Calculated properties

rev-vdW-DF2 predicts that solid W(C6H9)(C5H5)(CO)2 (C6H9 has SMILES C1=CCCC[CH-]1) (hypothetical molecular crystal isostructural with its chromium counterpart, space group P21/c, 4 formula units per primitive cell) has a mean W-C bond length of 2.263 Å, a shortest intermolecular C-H contact of 2.59 Å, a shortest intermolecular O-H contact of 2.38 Å, a shortest intermolecular O-C contact of 3.13 Å and a shortest intermolecular W-C contact of 4.28 Å.

rev-vdW-DF2 gives solid W(C4H6)(C5H5)(allyl) (C4H6 has SMILES C=CC=C) (hypothetical molecular crystal isostructural with its molybdenum counterpart, space group P21/c, 4 formula units per primitive cell) a mean W-C bond length of 2.304 Å, a shortest intermolecular C-H contact of 2.61 Å, a shortest intermolecular H-H contact of 2.18 Å and a shortest intermolecular C-C contact of 3.43 Å.

rev-vdW-DF2 predicts that solid W(C16H20)(Me)2 (C16H20 has SMILES CC(C)(c1ccc[cH-]1)C(C)(C)c1ccc[cH-]1) (P21/c phase, molecular solid, 4 formula units in each primitive cell) has a mean W-C bond length of 2.297 Å, a shortest intermolecular H-H contact of 2.04 Å, a shortest intermolecular C-H contact of 2.67 Å and a shortest intermolecular C-C contact of 3.33 Å.

rev-vdW-DF2 gives solid W(C12H18)(CO)3 (C12H18 has SMILES Cc1c(C)c(C)c(C)c(C)c1C) (molecular crystal, space group Pbca, 8 formula units per primitive cell, hypothetical packing copied from the Cr analogue) a mean W-C bond length of 2.247 Å, a shortest intermolecular O-H contact of 2.36 Å, a shortest intermolecular C-H contact of 2.77 Å and a shortest intermolecular O-C contact of 3.15 Å.